Simulation summary

rev-vdW-DF2 predicts that the reaction Ru(C2H4)Cp(CO)2* → RuCp(CO)2* + C2H4* on Ru(10-11) (remark: this method missed its lab check; a ligand is bound by another atom than usual; DFT didn't follow the whole path) has an activation barrier relative to the adsorbed reactant of 0.59 eV.
optB88-vdW//rev-vdW-DF2 gives CH$_3$NH* dissociation to CH$_2$NH* + H* at the (321) surface of molybdenum (remark: the same calculation in rev-vdW-DF2 missed its lab check) an activation barrier relative to the adsorbed reactant of 0.58 eV.